Simulation summary

When a vanadium substitutional on Cu in AgCu2PS4 (Pmn21, No. 31) is calculated with r2SCAN with HSE06 band edges, the unpaired-electron count n_unp at a net charge of +2 is 2, the unpaired-electron count n_unp at a net charge of +1 is 3, the unpaired-electron count n_unp at a net charge of 0 is 2, the unpaired-electron count n_unp at a net charge of -2 is 0.00 and the unpaired-electron count n_unp at a net charge of -3 is 1. When F on Se's site in CsTeSe3 (P21/c) (site 4e at 0.12 0.6 0.47, in the growth that favours it most) is calculated with r2SCAN+rVV10 with HSE06 band edges (remark: further charges may be stable), the defect formation energy at mid-gap is 0.94 eV. We ran r2SCAN on the TiNb5Ir2(001) surface (P-4m2, No. 115) (outermost layer Ti, subsurface Nb2Ir and, on the other side, outermost layer Nb2Ir, subsurface Nb) and found that its avg. surface energy γs is 2.67 J/m2 and its half the trace of the mean surface stress tensor (tensile positive) is 3.0 N/m. We ran r2SCAN+U on a (010) slab of wilhelmkleinite (ZnFe2(AsO4)2(OH)2) (outermost layer OH (out of FeAsO3H), subsurface O, FeAsO2 (out of FeAsO3H), O, Zn, O and FeAsO3H) and found that its occupied surface-state level above the bulk VBM is 1.70 eV and its average surface stress (fxx + fyy)/2 (positive in tension) is 0.9 N/m. When interstitial Sr in Sr3GeO5 (P4/ncc) is calculated with r2SCAN with HSE06 band edges (remark: further charges may be stable), the charge-state transition level (2+/0) referenced to the VBM is 3.18 eV and the charge-state transition level (2+/0) under the CBM is 1.44 eV. When S_In in spinel magnesium indium sulfide is calculated with r2SCAN with HSE06 band edges (remark: further charges may be stable), the unpaired-electron count n_unp at a net charge of +1 is 0.00, the unpaired-electron count n_unp at a net charge of 0 is 1, the unpaired-electron count n_unp at a net charge of -1 is 0.00 and the unpaired-electron count n_unp at a net charge of -3 is 0.00. We ran r2SCAN with HSE06 band edges on N_Al in Al5C3N (P63/mmc, No. 194) (site 4f at 1/3 2/3 0.05) (remark: further charges may be stable) and found that its charge-state transition level (0/3-) referenced to the VBM is 1.67 eV, its charge-state transition level (0/3-) under the CBM is 0.64 eV, its charge-state transition level (3-/4-) referenced to the VBM is 1.69 eV and its charge-state transition level (3-/4-) under the CBM is 0.62 eV. We ran r2SCAN with HSE06 band edges on S on Zn's site in CdZn2S3 (Cc) (site 4a at 0.0 0.25 0.5) and found that its charge-state transition level (2+/+) referenced to the VBM is 0.25 eV, its charge-state transition level (2+/+) under the CBM is 2.57 eV, its charge-state transition level (+/0) referenced to the VBM is 0.81 eV, its charge-state transition level (+/0) under the CBM is 2.01 eV, its charge-state transition level (0/-) referenced to the VBM is 1.80 eV and its charge-state transition level (0/-) under the CBM is 1.01 eV. We ran r2SCAN on the SrGaSn(10-10) surface (P63/mmc, No. 194) (outermost layer 0.5 Sr (out of 2 Sr), subsurface Ga (out of GaSn), Sn (out of GaSn), 1.5 Sr (out of 2 Sr) and GaSn) and found that its γ_surf is 0.88 J/m2. When H_i in Sb2S6O21 (P-1, No. 2) (in the growth that favours it most) is calculated with r2SCAN+rVV10 with HSE06 band edges, the defect formation energy ΔHD,q (q = +1, EF = EV) is -1.59 eV, the defect formation energy ΔHD,q (q = 0, EF = EV) is 1.95 eV and the defect formation energy ΔHD,q (q = -1, EF = EV) is 3.98 eV. We ran r2SCAN on a (100) slab of rubidium chromate (Rb2CrO4) (Pnma, No. 62) (outermost layer Rb, subsurface O) and found that its occupied surface-state level above the bulk VBM is 0.14 eV and its average surface stress (fxx + fyy)/2 (positive in tension) is 0.1 N/m. We ran r2SCAN on the 1:2 ordered perovskite barium calcium niobate(0001) surface (outermost layer half a layer of Ca, subsurface Ba, from the bulk band edges) and found that its conduction band minimum below the vacuum level is -0.19 eV. When the Ag2InGaS4(101) surface (I-4, No. 82) (outermost layer Ag, subsurface S, from the bulk band edges) is calculated with r2SCAN, the conduction band minimum below the vacuum level is 4.68 eV. We ran r2SCAN on the NaAg3O2(010) surface (Ibam, No. 72) (outermost layer half a layer of Ag, subsurface O) and found that its calculated surface gap is 0.94 eV. We ran HSE06 on the (100) surface of zinc-blende GaAs (F-43m) (ending in half a plane of Ga over As, from the bulk band edges) and found that its ionization potential is 4.96 eV. Experimentally, it has an ionisation energy of 5.23 eV ((100) face, c(4x4) reconstructed surface, UPS). We ran r2SCAN on the (001) surface of V5Mo2 (C2/m) (ending in half a plane of V over V, Mo, V, V and Mo) and found that its work function φ is 3.87 eV. We ran HSE06 on the Ba2CuF6(001) surface (Cmce, No. 64) (outermost layer half a layer of F, subsurface F, from the bulk band edges) and found that its ionization potential is 7.91 eV. When La_Sr in Li4SrP2 (R-3m, No. 166) is calculated with r2SCAN with HSE06 band edges, the charge-state transition level (+/0) referenced to the VBM is 1.62 eV and the charge-state transition level (+/0) under the CBM is 0.03 eV. We ran HSE06 on O vacancy in LiNbO3-type ZnGeO3 (R3c) (remark: further charges may be stable) and found that its charge-state transition level (2+/0) referenced to the VBM is 2.75 eV and its charge-state transition level (2+/0) under the CBM is 0.93 eV. We ran r2SCAN on the Fe4Ir(100) surface (I4/m, No. 87) (outermost layer Fe, subsurface Fe and Ir) and found that its γ_surf is 2.55 J/m2. We ran DD-RSH-CAM on P on Si's site in dehydroxylated pyrophyllite (Al2Si4O11) (P-1) (site 2i at 0.23 0.51 0.7) and found that its charge-state transition level (+/-) referenced to the VBM is 7.08 eV and its charge-state transition level (+/-) under the CBM is 2.05 eV. When the LaRh2SnGe(101) surface (P4/nmm, No. 129) (outermost layer La, subsurface RhSn) is calculated with r2SCAN, the average surface stress (fxx + fyy)/2 (positive in tension) is 1.7 N/m. We ran r2SCAN+rVV10 on V_Cu (q = 0) in BaCuSb (P63/mmc, No. 194) (Cu-rich) and found that its ΔEf without atomic relaxation is 0.33 eV and its variation of the total magnetic moment is 0.0 Bohr magnetons. We ran r2SCAN on a random alloy of Lu0.5Ho1.5Ge2O7 (P41212) and found that its energy of mixing is 0.2 meV/atom, its ΔH_mix/[x(1 − x)] is 0.006 eV per shared site, its calculated density is 6.98 g cm⁻³ and its (V − V_Vegard)/V_Vegard is 0.0 %. We ran r2SCAN on Ge on Y's site next to Ge on Y's site in cubic Y2O3 (Ia-3) and found that its ΔE relative to the closest pair (lowest found, q = +2, d = 5.31 Å) is 0.70 eV and its ΔE relative to the closest pair (lowest found, q = +2, d = 5.35 Å) is 0.51 eV. When the (001) surface of MnAl2Te4 (I-42m) (ending in half a plane of Mn over 2 Te) is calculated with r2SCAN+rVV10, the occupied surface-state level above the bulk VBM is 0.84 eV and the average surface stress (fxx + fyy)/2 (positive in tension) is 0.0 N/m. When Br_S in platinum monosulfide (PtS) (P42/mmc, No. 131) (in the growth that favours it most) is calculated with r2SCAN with HSE06 band edges (remark: further charges may be stable), the defect formation energy ΔHD,q (q = +1, EF = EV) is 1.17 eV and the defect formation energy ΔHD,q (q = 0, EF = EV) is 2.80 eV. When the BaMoF6(01-1) surface (P-1, No. 2) (outermost layer F, subsurface F, F and BaMo, from the bulk band edges) is calculated with HSE06, the conduction band minimum below the vacuum level is 4.69 eV. We ran HSE06 on the Cu2Al2Te3S(11-1) surface (C2, No. 5) (outermost layer Cu, subsurface Te, from the bulk band edges) and found that its conduction band minimum below the vacuum level is 3.67 eV. We ran r2SCAN with HSE06 band edges on Zr on Y's site in BaY2O4 (Pnma) (site 4c at 0.08 0.25 0.89, in the growth that favours it most) (remark: further charges may be stable) and found that its defect formation energy ΔHD,q (q = +1, EF = EV) is -3.53 eV. We ran r2SCAN+rVV10 on EuV2O2F8 (P-1, No. 2) and found that its net magnetic moment of the monolayer is 7 μB per formula unit, its layer thickness between outermost atomic planes is 6.31 angstrom, its layer-to-layer distance in the crystal is 6.36 angstrom and its min. interlayer contact length is 2.69 angstrom. When Li_Zn in barium zincate (BaZnO2) (P3121, No. 152) is calculated with r2SCAN with HSE06 band edges, the charge-state transition level (0/-) referenced to the VBM is 0.82 eV and the charge-state transition level (0/-) under the CBM is 3.12 eV.